Calculated properties

BiSbTe3 (space group P21/m), at 300 K
functional: r2SCAN+rVV10
upper cut-off frequency enclosing 50% of the integrated spectral thermal conductivity κ(ω) for 100 nm grains: 25 cm^-1
upper cut-off frequency enclosing 90% of the integrated spectral thermal conductivity κ(ω) for 100 nm grains: 102 cm^-1